RbAu4In2 (space group I4/mcm) was studied in PBE, where its density ρ equals 10.66 g/cm³, its E_compound − E_competing phases equals -4 meV per atom, its cohesive energy per atom equals 2.78 eV/atom and its electronic DOS g(E_F) equals 0.30 per eV per atom.
Within r2SCAN+rVV10, KCu3O4 (space group P4/mmm) is found to have a density ρ of 4.43 g/cm³, an E_compound − E_competing phases of 43 meV per atom and a cohesive energy per atom of 4.03 eV/atom.
diniobium nitride (space group P-3m1) was studied in r²SCAN, where its density ρ equals 8.08 g/cm³, its E_compound − E_competing phases equals 133 meV per atom, its cohesive energy per atom equals 6.80 eV/atom and its electronic DOS g(E_F) equals 0.40 per eV per atom. Measurements on Nb2N (phase not stated) find a density of 8.08 g/cm³.
NaSn2As2 (space group R-3m) was studied in r²SCAN, where its density ρ equals 5.25 g/cm³, its cohesive energy per atom equals 2.98 eV/atom and its electronic DOS g(E_F) equals 0.30 per eV per atom.